{"compound": "YCu4", "space_group": "Fmmm", "system": "yttrium-site zirconium (Zr_{Y}), on 1 of 6 sublattice sites", "method": "HISS", "average DOS within approximately ±0.4 eV of the Fermi level [states/eV per atom]": 0.354}
{"compound": "Ti5VAlC3", "space_group": "R3m", "method": "r2SCAN meta-GGA", "average DOS within approximately ±0.4 eV of the Fermi level [states/eV per atom]": 0.510, "spin polarization near the Fermi level [%]": 20.31}